Q: What does HSE06 + spin-orbit coupling give for valence-band holes in Mg3NF3 (Pm-3m, no. 221)?
A: The peak τ-scaled power factor σS²/τ at room temperature is 15 ×10¹⁰ W/(m K² s), the peak τ-scaled power factor σS²/τ at 600 K is 39 ×10¹⁰ W/(m K² s) and the peak τ-scaled power factor σS²/τ at 900 K is 59 ×10¹⁰ W/(m K² s).

Q: What does r²SCAN give for Mg2NiH4 (magnesium nickel hydride) (C2/c, no. 15) (at 300 K)?
A: The frequency ω at which the normalized cumulative κL reaches 50% is 70 1/cm and the frequency ω at which the normalized cumulative κL reaches 90% is 181 1/cm.

Q: What does r2SCAN + spin-orbit coupling give for PtS (platinum(II) sulfide) (P42/m, no. 84) (remark: The undoped crystal's own electrons and holes change the coefficient by 10 μV/K or more up to 10¹⁹ per cm³ at 600 K and up to 10²⁰ at 900 K, and the second set's often at heavier doping and lower temperature too. Those values, of which some even have their sign reversed, hang on the gap, and on giving electrons and holes the same relaxation time. r2SCAN usually makes a gap too narrow. HSE06 gives these bands a gap of 1.19 eV)?
A: The undoped conductivity σ along lattice vector a divided by scattering time τ at room temperature is 0.0014 ×10¹⁸ per Ω m s, the undoped conductivity σ along lattice vector a divided by scattering time τ at 600 K is 0.22 ×10¹⁸ per Ω m s, the undoped conductivity σ along lattice vector a divided by scattering time τ at 900 K is 1.4 ×10¹⁸ per Ω m s, the c-axis electrical conductivity per relaxation time σ/τ of the undoped material at room temperature is 0.00060 ×10¹⁸ per Ω m s, the c-axis electrical conductivity per relaxation time σ/τ of the undoped material at 600 K is 0.12 ×10¹⁸ per Ω m s and the c-axis electrical conductivity per relaxation time σ/τ of the undoped material at 900 K is 0.88 ×10¹⁸ per Ω m s.

Task: estimate the r2SCAN+rVV10 result for GaGeSe (R-3m, no. 166) (at 300 K).
Answer: median mean free path (MFP) of heat-conducting phonons 94 nm, median group velocity of heat-carrying phonons 2.0 km/s and median phonon lifetime (heat-carrying modes) 44 ps